r²SCAN run on sapphire (alumina), complex of a H interstitial and substitutional Ca on the Al site, lowest-energy structure taken separately for each charge (remark: not checked against measurements) finished: relaxation volume in charge state 0 = 14.8 Å^3, formation energy sensitivity to equibiaxial tensile strain in the (001) plane for the defect with charge 0, ∂E_form/∂ε = -409 meV/%, strain derivative of the defect formation energy for uniaxial stress along [100] (tensile strain positive), charge state 0, minimum over defect orientations = -157 meV/%, dE_f/dε for uniaxial stress ∥ [100] (ε > 0 in tension, q = 0, max. over orientations) = -123 meV/%
DD-r2SCAN run on 4H-silicon carbide, complex of substitutional Sc on the Si site and substitutional P on the Si site, lowest-energy structure taken separately for each charge (remark: not checked against measurements) finished: relaxation volume for q = +1, E_F at the VBM = 6.4 Å^3, relaxation volume ΔV_rel of the +1 charge state, Fermi energy at the conduction band edge = 6.9 Å^3, slope of defect formation energy vs. (001) biaxial tensile strain, charge state +1, Fermi level at VBM = -262 meV/%, strain sensitivity of the defect formation energy under [100] uniaxial tensile stress, signed minimum over orientations (q = +1, Fermi level at VBM) = -127 meV/%, upper limit over orientations of the formation energy vs. tensile strain slope, uniaxial stress along [100], charge +1, Fermi energy at the valence band edge = -88 meV/%
DD-r2SCAN run on hexagonal gallium nitride, complex of a missing N atom and substitutional Sn on the Ga site, lowest-energy structure taken separately for each charge (remark: not checked against measurements) finished: relaxation volume in charge state 0 = 4.1 Å^3, formation energy sensitivity to equibiaxial tensile strain in the (001) plane for the defect with charge 0, ∂E_form/∂ε = -64 meV/%, strain derivative of the defect formation energy for uniaxial stress along [100] (tensile strain positive), charge state 0, minimum over defect orientations = -70 meV/%, dE_f/dε for uniaxial stress ∥ [100] (ε > 0 in tension, q = 0, max. over orientations) = 70 meV/%
DD-r2SCAN run on bixbyite In2O3 (space group Ia-3), Mo on In's site next to interstitial F, in its lowest form at each charge (remark: not checked against measurements) finished: relaxation volume for q = +1, E_F at the VBM = 1.3 Å^3, relaxation volume ΔV_rel of the +1 charge state, Fermi energy at the conduction band edge = 6.9 Å^3
HSE run on HfO2 (space group Pca21), N on O's site next to Ta on Hf's site, in its lowest form at each charge (remark: not checked against measurements) finished: relaxation volume for q = +1, E_F at the VBM = -1.8 Å^3, relaxation volume ΔV_rel of the +1 charge state, Fermi energy at the conduction band edge = -0.4 Å^3
r²SCAN run on wurtzite aluminum nitride (space group P63mc, No. 186), complex of substitutional Zn on the Al site and substitutional Y on the Al site, lowest-energy structure taken separately for each charge (remark: not checked against measurements) finished: relaxation volume for q = +1, E_F at the VBM = 15.5 Å^3, relaxation volume ΔV_rel of the +1 charge state, Fermi energy at the conduction band edge = 22.2 Å^3, slope of defect formation energy vs. (001) biaxial tensile strain, charge state +1, Fermi level at VBM = -290 meV/%, strain sensitivity of the defect formation energy under [100] uniaxial tensile stress, signed minimum over orientations (q = +1, Fermi level at VBM) = -132 meV/%, upper limit over orientations of the formation energy vs. tensile strain slope, uniaxial stress along [100], charge +1, Fermi energy at the valence band edge = -66 meV/%
DD-r2SCAN run on silicon-I, complex of a F interstitial and a substitutional Bi impurity, lowest-energy structure taken separately for each charge (remark: the pair may not be bound) finished: relaxation volume for q = +2, E_F at the VBM = 29.1 Å^3, relaxation volume ΔV_rel of the +2 charge state, Fermi energy at the conduction band edge = 23.6 Å^3, min. slope of formation energy vs. (001) biaxial tensile strain across orientational variants of the defect, q = +2, E_F = VBM = -231 meV/%, max. slope of formation energy vs. (001) biaxial tensile strain across orientational variants of the defect, q = +2, E_F = VBM = -220 meV/%, strain sensitivity of the defect formation energy under [110] uniaxial tensile stress, signed minimum over orientations (q = +2, Fermi level at VBM) = -152 meV/%, upper limit over orientations of the formation energy vs. tensile strain slope, uniaxial stress along [110], charge +2, Fermi energy at the valence band edge = -63 meV/%
r²SCAN run on beta-gallium oxide (space group C2/m, No. 12), complex of a Li interstitial and substitutional Zn on the Ga site, lowest-energy structure taken separately for each charge (remark: not checked against measurements) finished: relaxation volume in charge state 0 = 8.9 Å^3, formation energy sensitivity to equibiaxial tensile strain in the (001) plane for the defect with charge 0, ∂E_form/∂ε = -197 meV/%, strain derivative of the defect formation energy under uniaxial tension along [100], charge state 0 = -114 meV/%
r²SCAN run on rock-salt magnesium oxide, Zn interstitial, in the energetically most favorable arrangement on its migration route (remark: not checked against measurements) finished: relaxation volume in charge state 0 = 30.1 Å^3